Computed values

r2SCAN+rVV10 gives the reaction O-Si(OH)(OEt)2* + H2O → O-Si(OH)2(OEt)* + EtOH (co-reactant's ligand exchange; following O-H* + Si(OEt)4 → O-Si(OEt)3* + EtOH and then O-Si(OEt)3* + H2O → O-Si(OH)(OEt)2* + EtOH; the grafted Si is bonded to one O of the surface) on α-cristobalite SiO2(101) surface with 4.9 single silanol groups/nm² (1.63 nm² cell) (remark: this method missed its lab check on barriers; a higher saddle may lie on the way) an activation energy from the adsorbed state of 1.22 eV, a relative energy of the TS (separated reactants = 0) of 0.41 eV and an activation barrier for the reverse reaction, starting from the adsorbed products of 1.13 eV.